compound  method  remark  result
lone Cl ad-atom on Cu(110)  transition-state theory on r2SCAN+rVV10  this method missed its lab check on barriers  surface-diffusion hop rate per path, lowest-barrier direction, 25 °C 1.6e+09 s⁻¹; surface-diffusion hop rate per path, lowest-barrier direction, 100 °C 7.4e+09 s⁻¹; surface-diffusion hop rate per path, lowest-barrier direction, 250 °C 4.3e+10 s⁻¹; surface-diffusion hop rate per path, lowest-barrier direction, 400 °C 1.1e+11 s⁻¹
reaction MoCp2Cl2* + AlH2* → MoCp2Cl* + AlH2Cl* on Mo(110)  harmonic transition-state theory on optB88-vdW//rev-vdW-DF2  the same calculation in rev-vdW-DF2 missed its lab check on barriers; an adsorbate's ring lies on the surface, and has nearly left its metal; the path may rise further; the barrier may be far too high, as the path may not begin at the reactant's lowest pose; only an estimate, as no saddle converged  log10 of the reverse rate constant in s⁻¹ at 300 °C, per site at unit coverages -20.1